DFT results

Crystal	Space group	Case	Method	Remark	Result
germanium monosulfide (GeS)	-	two-dimensional (2D) nanosheet, +1.5% in-plane biaxial strain	SevenNet-0 (machine-learned potential)	-	ΔE vs. the undeformed cell 2.175 meV per atom; avg. in-plane σ_2D (tension > 0) 0.550 N/m
MnCuSb	I-4m2	+1% equibiaxial strain in (100)	MACE-MPA-0 (machine-learned potential)	-	ΔE vs. the undeformed cell 1.070 meV per atom; mean in-plane stress (negative in compression) 0.893 GPa
strontium magnesium tungstate (Sr2MgWO6)	I4/m	uniaxially strained by +0.5% along [001]	SevenNet-l3i5 (machine-learned potential)	-	ΔE vs. the undeformed cell 0.155 meV per atom; σ (uniaxial, tension positive) 0.754 GPa
Pb5S3Te2	I4/mmm	+1.5% biaxial strain in the (110) plane, other dimensions held	PET-MAD-S 1.6 (machine-learned potential)	-	ΔE vs. the undeformed cell 4.985 meV per atom; mean in-plane stress (negative in compression) 1.692 GPa
NiCoMn2	Pmmm	-1% equibiaxial strain in (001)	PET-OMat-S (machine-learned potential)	-	ΔE vs. the undeformed cell 3.208 meV per atom; mean in-plane stress (negative in compression) -5.071 GPa
InSc2N3	P-3m1	ε_biax = +2.4% in the (0001) plane, all other strains zero	PET-MAD-S 1.6 (machine-learned potential)	-	ΔE vs. the undeformed cell 19.56 meV per atom; mean in-plane stress (negative in compression) 10.57 GPa
cubic aluminum nitride	F-43m	+0.8% equibiaxial strain in (001)	DFT (r2SCAN)	-	ΔE vs. the undeformed cell 1.215 meV per atom; mean in-plane stress (negative in compression) 2.310 GPa
Pt3Cd3Sn2	Pm	-1% biaxial strain in the (001) plane	DFT (PBEsol)	doubtful	ΔE vs. the undeformed cell 1.230 meV per atom
rhombohedral barium titanate	-	+1.5% shear, axes [0001] and [11-20]	rigid-ion Morse (force field)	doubtful	ΔE vs. the undeformed cell 0.683 meV per atom; tangential stress 1.137 GPa
GePb5C5Sn	Cm	+3% equibiaxial strain in (001)	PET-OMAD-S (machine-learned potential)	-	ΔE vs. the undeformed cell 18.29 meV per atom; mean in-plane stress (negative in compression) 4.790 GPa
TiGe2O6	C2	uniaxially strained by +3% along [001]	PET-MAD-S 1.6 (machine-learned potential)	-	ΔE vs. the undeformed cell 2.374 meV per atom; σ (uniaxial, tension positive) 1.641 GPa
10H-silicon carbide	P3m1	uniaxially strained by +1.2% along [1-100]	DFT (r2SCAN)	-	ΔE vs. the undeformed cell 2.262 meV per atom; σ (uniaxial, tension positive) 5.917 GPa
Ba2ZrTiO6	P4mm	-3% biaxial strain in the (110) plane, other dimensions held	DFT (PBEsol)	-	ΔE vs. the undeformed cell 30.05 meV per atom; mean in-plane stress (negative in compression) -12.84 GPa
MoS2	-	sheet, +3.6% biaxial strain in its plane	PET-OMat-S (machine-learned potential)	-	ΔE vs. the undeformed cell 35.19 meV per atom; avg. in-plane σ_2D (tension > 0) 5.083 N/m
BiFeZr2Te2	P-4m2	+3% equibiaxial strain in (001)	MACE-MPA-0 (machine-learned potential)	-	ΔE vs. the undeformed cell 14.93 meV per atom; mean in-plane stress (negative in compression) 3.251 GPa
CdMg2ZnO4	Pm	+2.25% shear strain between [010] and [001]	MACE-MPA-0 (machine-learned potential)	-	ΔE vs. the undeformed cell 0.637 meV per atom; tangential stress 0.685 GPa